First-principles data

compound & symmetry & case & method & remark & maximum zone-center phonon frequency (no LO-TO splitting) [cm-1] \\
\hline
TaW4 & R-3m, #166 & +2% biaxial strain in the (11-20) plane, other dimensions held & PET-OMAD-S (machine-learned potential) & without LO-TO splitting & 180 \\
CaCd5As4 & P-3m1 & - & PET-MAD-S 1.6 (machine-learned potential) & without LO-TO splitting & 198 \\
ScGa4AlSb6 & P3m1 & - & r2SCAN & without LO-TO splitting & 321 \\
Be3Hg2ZnS6 & P3m1, #156 & - & SevenNet-l3i5+D3(BJ) (machine-learned potential) & without LO-TO splitting & 637 \\
Hg4SnSe5 & I4/mmm, #139 & - & MACE-MPA-0 (machine-learned potential) & without LO-TO splitting & 129 \\
Na2TiTeO6 & R3 & -0.8% biaxial strain in the (0001) plane & r2SCAN & without LO-TO splitting & 709 \\
Hf2SnS2Se4 & P3m1, #156 & -1.5% biaxial strain in the (0001) plane & PET-OMAD-S+D3(BJ) (machine-learned potential) & without LO-TO splitting & 338 \\
Sr2Cu2HgO2Se2 & I4/mmm, #139 & - & r2SCAN & without LO-TO splitting & 584 \\